We ran r²SCAN on UPuN2 (R-3m) and found that its interband ε2 (3 eV) is 6.6 and its interband ε2 (5 eV) is 8.9.
When RbY(TeO3)2 (Pnma) is calculated with r²SCAN, the computed least direct gap is 3.50 eV and the computed band gap with spin-orbit coupling is 3.49 eV.
When BaPt2Cu3 (P6/mmm) is calculated with r²SCAN, the electrons per atom (filled shells, Ba 5p) is 6.0, the band centre from the Fermi level (filled shells, Ba 5p) is -13.00 eV, the electrons per atom (filled shells, Pt 5d) is 9.3, the band centre from the Fermi level (filled shells, Pt 5d) is -2.66 eV, the electrons per atom (filled shells, Cu 3d) is 9.8 and the band centre from the Fermi level (filled shells, Cu 3d) is -2.55 eV.
When KLiS (P6_3/mmc) is calculated with r²SCAN, the bulk modulus is 30 GPa.